Compound; Symmetry; Method; Result
Sr₂Ga₂Ge; C2/m; DFT (r2SCAN); "imaginary part of the interband dielectric function at 0.5 eV 20; imaginary part of the interband dielectric function at 0.75 eV 23; imaginary part of the interband dielectric function at 1 eV 14; imaginary part of the interband dielectric function at 1.25 eV 17; imaginary part of the interband dielectric function at 1.5 eV 16; imaginary part of the interband dielectric function at 2 eV 16"
W5O11(PO4)2; P21; hybrid DFT (HSE06); theoretical band gap 0.00 eV
MoSi2-type Au₂Al; -; DFT (r2SCAN); "⟨q_Bader⟩(Au) -0.98 e; ⟨q_Bader⟩(Al) 1.95 e"
Rb₂CeO₃; C2/m; DFT (r2SCAN); r2SCAN Eg w/o SOC 2.49 eV
Ba2CuCl6; P21/c; r2SCAN+rVV10; net spin moment 0.11 μB/atom
Sc₄Ni₃Cu; P4/mmm; DFT (r2SCAN); "nearest-neighbour Sc–Ni distance 2.72 Å; nearest-neighbour Sc–Cu distance 2.79 Å"
Ti₆SnSb; Pm3̄; DFT (r2SCAN); "ε1 at 633 nm -1.3; ε″(633 nm) 22"
Ca2Pd2AgIn5; P4/mbm; DFT (r2SCAN); "5p orbital population per In atom (occupied states) 2.4; band center ε_5p − EF of occupied In states -2.77 eV"